Simulation summary

compound	space group	case	functional	remark	theoretical bandgap [eV]	observed
Cs3SO4H	P-43m, no. 215	-	r2SCAN+rVV10	-	2.91	-
C3H6N2S	P21/c, no. 14	1 GPa	HSE06+D3(BJ)	doubtful: the cells may differ in a second way, such as a distortion that only some of them made, so their differences needn't come from the stated change	4.81	-
bcc Al	-	5 GPa	HSEsol	-	0.00	Al (Fm-3m) at ambient pressure: band gap = 0 eV (a metal, no gap)
Ge3Si	P21/m, no. 11	-1% (001) biaxial strain	r²SCAN	-	0.17	-